* Rb₂FCl [Pma2, orthorhombic]: PET-OMat-S (machine-learned potential) V/N 33.1 Å³ per atom